First-principles data

1. interface between Ni3B and AlP(001): r2SCAN interfacial energy 1.10 J/m^2
2. RhPb2 on Ge(001): r2SCAN interfacial energy 0.18 J/m^2
3. interface between VNi2Ga and Ge(001): r2SCAN interfacial energy 0.72 J/m^2
4. interface between PtSi and Ge(110): r2SCAN interfacial energy 0.70 J/m^2
5. interface between WIr and AlGaN2(000-1): r2SCAN interfacial energy 2.32 J/m^2
6. HfNi2Ga on AlGaAs2(110): r2SCAN interfacial energy 0.72 J/m^2
7. interface between RhIn and Si(001): r2SCAN interfacial energy -0.14 J/m^2
8. interface between TiPdGe and Ge(111): r2SCAN interfacial energy 0.87 J/m^2
9. Ti2Ga on 3C-SiC(001): r2SCAN interfacial energy 1.22 J/m^2
10. interface between Ni2P and Si(001): r2SCAN interfacial energy 0.73 J/m^2
11. Hf5Ge3 on ZnO(0001): r2SCAN interfacial energy -3.03 J/m^2
12. interface between Ti2In5 and GaN(10-10): r2SCAN interfacial energy 0.53 J/m^2
13. interface between ZrB12 and AlGaN2(0001): r2SCAN interfacial energy 0.22 J/m^2
14. interface between LaSi and Si(001): r2SCAN interfacial energy 0.63 J/m^2
15. interface between PdSi and Si(110), with Au segregated at the interface: r2SCAN interfacial energy 0.89 J/m^2
16. interface between Ir2Si and Si(110), with Hf segregated at the interface: r2SCAN interfacial energy -0.84 J/m^2